DFT results

MoAu4 [I4/m] | vdW-DF2 | atomic volume: 19.5 Å3/atom